DFT results

ordered Mg0.5Zn0.5CN2 (R-3m, rhombohedral) (2/2 superlattice) was studied in PBEsol, where its computed VBM–CBM gap equals 2.5 eV.